At the PET-OMAD-S (machine-learned potential) level, Sr2AuP (strontium gold phosphide) (Fm-3m, #225) shows a formation energy of -0.90 eV per atom.